hexagonal Mg₂Ge₃O₈ in P6₃mc by r²SCAN+rVV10 (remark: doubtful: it includes the strain energy of another functional's geometry) => E_form -2.27 eV/atom
orthorhombic CdPbSSe in Pmm2 by DFT-r2SCAN => E_form -0.58 eV/atom
rhombohedral V₂SnO₆ in R3m by PBE+U => E_form -2.17 eV/atom
cubic ordered Cd₀.₂₅Zn₀.₇₅O in P4̄3m by DFT (LDA) => E_form -1.58 eV/atom
α-Mg3Bi2 in P-3m1 by LAK (remark: doubtful: it includes the strain energy of another functional's geometry) => E_form -0.11 eV/atom; vs measured: formation enthalpy = -36.5 kcal/mol
theta-TaN in P-6m2 by DFT-PBE => E_form -1.13 eV/atom; vs measured: TaN (hexagonal): formation enthalpy = -251 kJ/mol (298 K)
Pb2ZrTiO6 in Pmm2 by PW91 (remark: doubtful: it includes the strain energy of another functional's geometry) => E_form -2.43 eV/atom
monoclinic ScGaO₃ in C2/m by rSCAN (remark: doubtful: it includes the strain energy of another functional's geometry) => E_form -2.93 eV/atom
trigonal TaWSSe₃ in P3m1 by rev-vdW-DF2 => E_form -0.77 eV/atom
SrLaCuO4 in Cmmm by MACE-MPA-0 (machine-learned potential) => E_form -2.39 eV/atom
monoclinic BiSbSe₃ in C2 by DFT-PBEsol => E_form -0.23 eV/atom
tetragonal TiTaNbSi₃ in I4mm by SevenNet-l3i5 (machine-learned potential) => E_form -0.32 eV/atom
tetragonal CoRuSn₄ in P4/mmm by DFT-PBEsol => E_form -0.10 eV/atom
tetragonal HfTlAlBi₂ in P4̄m2 by PET-OMAD-S (machine-learned potential) => E_form 0.14 eV/atom
hexagonal ZrCo₆Ge₆ in P6/mmm by DFT (LDA) (remark: doubtful: it includes the strain energy of another functional's geometry) => E_form -0.42 eV/atom
orthorhombic ordered Ba₀.₅Sr₀.₅HfO₃ in Cmmm by revPBE (remark: doubtful: it includes the strain energy of another functional's geometry) => E_form -3.13 eV/atom